Computed values

C7NBrF4 in No. 33
functional: r2SCAN+rVV10
F 2p electron count per atom (filled states): 5.2
band center ε_2p − E_VBM of occupied F states: -5.96 eV

Sc2Ga3 in No. 43
functional: r2SCAN
modulus of rigidity (G): 53.3 GPa
Young's modulus E: 133 GPa
Poisson ratio: 0.25
volumetric mass density: 5.43 g/cm³
B: 88.8 GPa
universal anisotropy index A^U: 0.11